DFT results

gold (space group #225), Mo_Au, 1 out of 27 by PBEsol → substitution energy E_sub 1.6 eV